Benchmark for Sr9Cd4Bi9 (Pbam)

### Density
| source | value | notes |
|---|---|---|
| lab | 6.8 g/cm³ | Ca9Mn4Bi9 type, X-ray diffraction |
| DFT-r2SCAN | 6.694 g/cm³ | calculated |